Simulation summary

Q: What does r²SCAN give for WMoRhPt in #47?
A: The elastic constant (C11) is 434 GPa, the elastic constant (C12) is 286 GPa, the elastic constant (C13) is 203 GPa, the elastic constant (C22) is 439 GPa, the elastic constant (C23) is 201 GPa and the elastic constant (C33) is 513 GPa.

Q: What does r²SCAN+rVV10 give for C4H3KN2O4 in #15?
A: The elastic constant (C11) is 42.1 GPa, the elastic constant (C12) is 16.0 GPa, the elastic constant (C13) is 9.2 GPa, the elastic constant (C22) is 45.4 GPa, the elastic constant (C23) is 7.9 GPa and the elastic constant (C33) is 19.3 GPa.

Q: What does r²SCAN+rVV10 give for Ba2BiFeS5 in #62?
A: The elastic constant (C44) is 34.5 GPa, the elastic constant (C55) is 18.5 GPa and the elastic constant (C66) is 20.0 GPa.

Task: estimate the r²SCAN result for Y2Mg3Al2 in #65 (remark: elastically unstable).
Answer: elastic constant (C44) -17.6 GPa, elastic constant (C55) 54.4 GPa and elastic constant (C66) 32.4 GPa

Q: What does r²SCAN give for Ba2ZrO4 in #55?
A: The elastic constant (C11) is 175 GPa, the elastic constant (C12) is 98.2 GPa, the elastic constant (C13) is 51.5 GPa, the elastic constant (C22) is 138 GPa, the elastic constant (C23) is 62.3 GPa and the elastic constant (C33) is 211 GPa.

Task: estimate the r²SCAN result for Ba2CuAu in Pmc21.
Answer: elastic constant (C11) 50.4 GPa, elastic constant (C12) 20.2 GPa, elastic constant (C13) 20.7 GPa, elastic constant (C22) 28.3 GPa, elastic constant (C23) 19.0 GPa and elastic constant (C33) 46.1 GPa

Task: estimate the r²SCAN+rVV10 result for 2H-vanadium(IV) telluride.
Answer: elastic constant (C11) 84.7 GPa, elastic constant (C12) 31.0 GPa, elastic constant (C13) 31.0 GPa, elastic constant (C33) 30.4 GPa and elastic constant (C44) 15.8 GPa

Task: estimate the r²SCAN result for AgSnO(PO4) in C2/c.
Answer: elastic constant (C44) 3.4 GPa, elastic constant (C55) 76.3 GPa, elastic constant (C66) 36.6 GPa, elastic constant (C15) 24.0 GPa, elastic constant (C25) -0.9 GPa and elastic constant (C35) -28.7 GPa

Q: What does r²SCAN give for Ca2Pt2Au in C2/c?
A: The elastic constant (C44) is 31.9 GPa, the elastic constant (C55) is 37.6 GPa, the elastic constant (C66) is 30.0 GPa, the elastic constant (C15) is -13.5 GPa, the elastic constant (C25) is 5.1 GPa and the elastic constant (C35) is -3.7 GPa.

Q: What does r²SCAN give for BaIn2O4 in #14?
A: The elastic constant (C46) is 7.5 GPa.

Task: estimate the r²SCAN result for Ag4Zn3In in Immm.
Answer: elastic constant (C44) 3.8 GPa, elastic constant (C55) 51.5 GPa and elastic constant (C66) 53.0 GPa

Task: estimate the r²SCAN result for NbMn3Ga2C2 in #156.
Answer: elastic constant (C11) 265 GPa, elastic constant (C12) 77.1 GPa, elastic constant (C13) 89.5 GPa, elastic constant (C33) 280 GPa, elastic constant (C44) 109 GPa and elastic constant (C14) -6.4 GPa